Formula & Space group & Case & Theory & Remark & Result & experimental value \\
\hline
Ga$_3$AlP$_3$Sb & #156 & $\mathrm{Ni_{Al}}$ (next to 3 P and 1 Sb), 1 in 6 & r2SCAN+rVV10 & - & substitution energy 1.61 eV & - \\
Rb$_2$PdSSe & #36 & $\mathrm{H_{i}}^{×}$, 30-atom cell & DD-r2SCANH & doubtful: a hybrid seldom loses a moment, so this one has probably kept a false state from its start & calculated width of the largest electronic gap close to E$_F$ 1.767 eV; calculated occupied-unoccupied gap 0.000 eV; net spin magnetic moment per cell 0.000 μB; highest spin moment of any atom 0.000 μB & - \\
HgP$_2$ & #33 & - & SevenNet-l3i5 (machine-learned potential) & - & frequency of the lowest Γ-point optical mode (negative values denote imaginary frequencies) 31.02 cm^-1 & - \\
TiIrAu(100) surface & #12 & 17.4 Å film & PBEsol & - & vacuum work function 4.87 eV & - \\
Ba$_2$SrS$_3$ & - & (100)-oriented slab, about 11 Å thick ({110} on the underlying cubic axes), with Ca for the outermost Ba & HISS & - & calculated direct band gap 2.956 eV & - \\
Cu$_3$VS$_4$ & #121 & $\mathrm{Mo_{V}}$, 1 in 4 & LDA & doubtful: the moment doesn't fit the electron count, so bands are partly filled on this k-mesh & net spin magnetic moment per cell 0.704 μB; highest spin moment of any atom 0.274 μB & - \\
ordered Mg$_{0.5}$Zn$_{0.5}$O & #113 & $\mathrm{Mg_{Zn}}^{×}$ (site 1 of 2), 32-atom cell & B3LYP & - & calculated width of the largest electronic gap close to E$_F$ 4.120 eV; calculated occupied-unoccupied gap 4.120 eV & Mg0.5Zn0.5O (alloy): band gap = 4.5 eV (film, metastable solid solution) \\
CoPdNi$_3$(11$\bar{2}$0) surface & #160 & 5.1 Å film & PBEsol & - & calculated band-gap energy 0.00 eV & - \\
Au3CuIn & P21/c & (001) surface, 4.2 Å film & r2SCAN & - & vacuum work function 4.70 eV & - \\
Mo$_2$VSnS$_8$ & #156 & $\mathrm{Bi_{Mo}}$ (site 1 of 2), 1 in 6 & rVV10 & - & D(E) averaged from about 0.4 eV below to about 0.4 eV above E$_F$ 0.320 states/eV per atom; DOS spin polarization near E$_F$ -12.45 %; highest spin moment of any atom 0.890 μB & - \\
Ba$_2$Mg$_2$AlGa & #74 & - & PET-OMAD-S (machine-learned potential) & - & atomic volume 30.4 Å^3/atom & - \\
Sr$_2$SnO$_4$ (distrontium stannate) & #138 & $\mathrm{Te_{Sn}}$, 1 in 4 & DD-r2SCANH & - & calculated occupied-unoccupied gap 3.059 eV & - \\